C13H5F5O2 [P21]
functional: r2SCAN+rVV10
distance between the nearest carbon and hydrogen atoms: 1.08 Å
distance between the nearest carbon and oxygen atoms: 1.23 Å
distance between the nearest carbon and fluorine atoms: 1.33 Å
nearest-neighbour spacing d(C–C): 1.35 Å

La2CuZn [Fm-3m]
functional: DFT-r2SCAN
distance between the nearest lanthanum and copper atoms: 3.21 Å
distance between the nearest lanthanum and zinc atoms: 3.21 Å

Rb2PuO5 [P4/mmm]
functional: DFT-r2SCAN
distance between the nearest plutonium and oxygen atoms: 1.86 Å
distance between the nearest rubidium and oxygen atoms: 3.10 Å

Cs2SiTe4 [C2/m]
functional: r2SCAN+rVV10
distance between the nearest silicon and tellurium atoms: 2.44 Å
distance between the nearest cesium and tellurium atoms: 3.82 Å

SrAs2S4 [P1]
functional: r2SCAN+rVV10
distance between the nearest arsenic and sulfur atoms: 2.16 Å
distance between the nearest strontium and sulfur atoms: 2.92 Å

Zr2Pt2Zn [P4/mbm]
functional: DFT-r2SCAN
distance between the nearest zirconium and platinum atoms: 2.67 Å
distance between the nearest platinum and zinc atoms: 2.90 Å

TbFe5P3 [Pnma]
functional: DFT-r2SCAN
distance between the nearest iron and phosphorus atoms: 2.26 Å
distance between the nearest terbium and phosphorus atoms: 2.83 Å

La2W2C3 [P21/c]
functional: DFT-r2SCAN
distance between the nearest tungsten and carbon atoms: 1.97 Å
distance between the nearest lanthanum and carbon atoms: 2.62 Å

CuScSnTeSe2 [Cmcm]
functional: DFT-r2SCAN
distance between the nearest copper and selenium atoms: 2.42 Å
distance between the nearest copper and tellurium atoms: 2.62 Å
distance between the nearest scandium and selenium atoms: 2.75 Å
distance between the nearest tin and selenium atoms: 3.04 Å

Tl3Ce2ScS6 [C2/m]
functional: r2SCAN+rVV10
distance between the nearest scandium and sulfur atoms: 2.62 Å
distance between the nearest cerium and sulfur atoms: 2.84 Å
distance between the nearest thallium and sulfur atoms: 3.16 Å

Ca2MgIn [Fm-3m]
functional: DFT-r2SCAN
distance between the nearest calcium and indium atoms: 3.35 Å
distance between the nearest calcium and magnesium atoms: 3.35 Å

GdRh2B2C [I4/mmm]
functional: DFT-r2SCAN
distance between the nearest boron and carbon atoms: 1.50 Å
distance between the nearest rhodium and boron atoms: 2.18 Å
distance between the nearest gadolinium and carbon atoms: 2.68 Å